Within r2SCAN, a Mo_Si center in 4H-carborundum (ground-state structure at each charge state q) (remark: not checked against measurements) is found to have a ΔV_rel (q = +2, EF = EV) of 5.5 Å^3, a V_rel (q = +2, EF = CBM) of 6.2 Å^3, a dΔE_f/dε for (001) in-plane biaxial strain (positive in tension), q = +2, εF = 0 at the VBM of -226 meV/% and a strain derivative of the defect formation energy under uniaxial tension along [100], charge state +2, Fermi level at the VBM of -90 meV/%.
Within DD-r2SCAN, the (Ti_Hf + O_i) complex in monoclinic hafnium dioxide (P2_1/c, no. 14) (ground-state structure at each charge state q) (remark: not checked against measurements) is found to have a ΔV_rel (q = +1, EF = EV) of 2.4 Å^3 and a V_rel (q = +1, EF = CBM) of 3.6 Å^3.